Computed values

| Formula | Case | Theory | Remark | Result |
|---|---|---|---|---|
| α-cristobalite SiO2(101) with 4.9 single silanols per nm² | band of the O-H stretch of weakly hydrogen-bonded OH bonded to Hf and Si (one mode per cell) at the reacting site after the step O-HfI3* + H2S → O-HfI2(SH)* + HI (earlier: HfI4 binds at O-H and loses I as HI), 1.6 nm² cell | rev-vdW-DF2 | the product may have lower forms | mean length of the stretching bonds 0.986 Å |
| bare Ru(0001) | band of the C-H stretch of CH3 bonded to Ru and Si (the lower in wavenumber of 2 such; 2 modes per cell) at the reacting site after the step SiHMe3 → SiMe3* + H*, 1.0 nm² cell | DFT (PBEsol) | the product may have lower forms | mean length of the stretching bonds 1.155 Å |
| β-Si3N4(0001) surface terminated with 6.0 NH2 and 6.0 NH per nm² | band of the symmetric N-H stretch of weakly hydrogen-bonded NH2 bonded to Hf and Si (2 modes per cell) at the reacting site after the step N-H* + N-HfCl3* → (N)2HfCl2* + HCl (earlier: HfCl4 binds at N-H and loses Cl as HCl), 1.5 nm² cell | rev-vdW-DF2 | the product may have lower forms | mean length of the stretching bonds 1.030 Å |
| Si(100)-(2×1), with one H on each dimer atom | band of the antisymmetric Al-C stretch of CH3 bonded to Al (one mode per cell) at the reacting site after the step Si-H* + AlMe3 → Si-AlMe2* + CH4, 1.2 nm² cell | DFT (PBEsol) | the product may have lower forms | mean length of the stretching bonds 1.955 Å |
| clean Mo(110) | band of the symmetric Mo-O stretch of OH bonded to three Mo (one mode per cell) at the reacting site after the step H2O → OH* + H* (H2O dissociates at a bond to H), 1.1 nm² cell | r2SCAN+rVV10 | the product may have lower forms | mean length of the stretching bonds 2.179 Å; Cartesian force constant between the bond's two atoms (along the bond) 6.2 eV/Å² |
| (001) facet of monoclinic HfO2 hydroxylated to 7.6 bridging OH sites per nm² | band of the O-H stretch of weakly hydrogen-bonded OH bonded to two Hf (one mode per cell) at the reacting site before the step O-H* + (O)2HfCl2* → (O)3HfCl* + HCl (earlier: HfCl4 binds at O-H and loses Cl as HCl, then the grafted group loses Cl as HCl to another O-H; one surface proton had also moved), 1.1 nm² cell | rev-vdW-DF2 | - | mean length of the stretching bonds 0.973 Å |
| amorphous InGaZnO4 surface model (OH coverage = 6.9 nm⁻²) | band of the C-C stretch of CH3 bonded to C (mixed with the O-C stretch of CH bonded to two C and O; the lower in wavenumber of 2 such; one mode per cell) at the reacting site before the step O-AlMe(OiPr)* + H2O → O-Al(OH)(OiPr)* + CH4 (earlier: AlMe2(OiPr) monomer binds at O-H and loses Me as CH4), 1.2 nm² cell | r2SCAN+rVV10 | one small patch, and a learned potential made the glass | mean length of the stretching bonds 1.516 Å; Cartesian force constant between the bond's two atoms (along the bond) 18.8 eV/Å²; share of the named motion in the band 50 % |
| hydroxylated (0001) surface of α-Al2O3 at a bridging OH coverage of 15.3 nm⁻² | band of the C-C stretch of CH bonded to two C and Ru (mixed with the bend of CH bonded to two C and Ru; C-C stretch of CH2 bonded to two C; the higher in wavenumber of 2 such; one mode per cell) at the reacting site after the step O-H* + Ru(EtCp)2 → O-Ru(EtCp)* + EtCpH, 1.4 nm² cell | rev-vdW-DF2 | the product may have lower forms | mean length of the stretching bonds 1.445 Å |